Computed values

Formula  Case  Method  Shortest bond from adsorbate Rh to surface Rh [Å]  Shortest bond from adsorbate C to surface Rh [Å]  Shortest bond from adsorbate N to surface Rh [Å]  Shortest bond from adsorbate O to surface Rh [Å]  Rh-N bond length within the adsorbate [Å]  Longest C-N bond length within the adsorbate [Å]
RhO(Me-amd) adsorbed on Rh(111)  Me-amd: N,N'-dimethylacetamidinate  rev-vdW-DF2  2.45  2.26  2.05  2.00  1.97  1.48